formula; space group; case; functional; density of states within about 0.4 eV of the Fermi level [states/eV per atom]
Al4In2N3P3; Cm; -; HISS; 0.036
Pd2CuSn; P4/mmm; Pb substituting for Sn, 25% Pb; HISS; 0.304